With rev-vdW-DF2, we obtain for the reaction TiCpCl2* → TiCl2* + (Cp)* on Si/Ti-terminated Ti5Si3(0001) (remark: the program warned about an electronic state) a length of the breaking Ti-C bond in the transition state of 2.71 angstrom, an imaginary frequency of the transition state (magnitude, rigid slab) of 27 cm^-1, a transition-state net Bader charge of the adsorbate of -1.26 e and a ZPVE correction to the forward barrier height of -0.05 eV.